DFT results

| Crystal | Symmetry | Case | Functional | CBM effective mass [m0] | measured |
|---|---|---|---|---|---|
| Br3 Y1 | No. 176 | in the CeBr₃ lattice | PBEsol+SOC | 1.34 | - |
| Br2 I1 Rb1 | No. 166 | - | LDA | 0.74 | - |
| CaBi2S4 | R-3m | - | LDA (VWN) | 0.26 | - |
| Ga1 O2 Sb1 Se1 | No. 99 | - | GGA-PBEsol | 0.28 | - |
| O6 Sb1 Sr1 Ta1 | No. 149 | - | HSE | 0.58 | - |
| chalcopyrite CuGaTe₂ | No. 122 | [100] axis strained uniaxially by +1.5% | LDA | 0.04 | - |
| AlSiO3 | P-31m | +0.5% biaxial strain in the (0001) plane | GLLB-SC | 2.37 | - |
| keatite (SiO₂) | - | shear strain of +2.4% between the [001] and [110] directions | r²SCAN | 0.53 | SiO2 (amorphous): electron mass = 0.5 m_e (film, tunnelling effective mass, thermally grown thin oxide, Fowler-Nordheim tunnelling) |